{"compound": "As3Ga6NP2", "space_group": "C2", "system": "neutral antisite Ga on the As sublattice (Ga_As) (site 1 of 3), 36-atom host supercell, chemical potentials taken from the elemental phases", "method": "r2SCAN", "remark": "doubtful: it includes the strain energy of another functional's geometry", "ΔEf [eV]": 2.25}
{"compound": "As5GaIn5N", "space_group": "P1", "system": "neutral antisite Ga on the In sublattice (Ga_In) (site 5 of 5), 24-atom host supercell, chemical potentials taken from the elemental phases", "method": "r2SCAN+rVV10", "ΔEf [eV]": -0.31}
{"compound": "CaCdCl2H2O2", "space_group": "P3m1", "system": "neutral antisite Cd on the Ca sublattice (Cd_Ca), 32-atom host supercell, chemical potentials taken from the elemental phases", "method": "r2SCAN", "ΔEf [eV]": 4.22}
{"compound": "Cd7Se6Te", "space_group": "R3m", "system": "neutral Cd vacancy (site 7 of 7), 42-atom cell, from the pure elements", "method": "WC", "remark": "doubtful: it includes the strain energy of another functional's geometry", "ΔEf [eV]": 3.32}
{"compound": "Cu2HfSSe2", "space_group": "P-1", "system": "neutral missing Se atom (v_Se) (4-fold site), 24-atom host supercell, chemical potentials taken from the elemental phases", "method": "AM05", "remark": "doubtful: it includes the strain energy of another functional's geometry", "ΔEf [eV]": 3.23}
{"compound": "BMgRh3", "space_group": "Amm2", "system": "neutral antisite Mg on the Rh sublattice (Mg_Rh) (14-fold site), 30-atom host supercell, chemical potentials taken from the elemental phases", "method": "r2SCAN", "ΔEf [eV]": 0.65}
{"compound": "Co3IrSc2", "space_group": "R-3m", "system": "neutral missing Sc atom (v_Sc), 24-atom host supercell, chemical potentials taken from the elemental phases", "method": "HSE06", "remark": "doubtful: it includes the strain energy of another functional's geometry", "ΔEf [eV]": -8.32}
{"compound": "La3Pd12Ti", "space_group": "P4/mmm", "system": "neutral missing Pd atom (v_Pd) (site 5 of 5), 32-atom host supercell, chemical potentials taken from the elemental phases", "method": "PBEsol", "ΔEf [eV]": 1.74}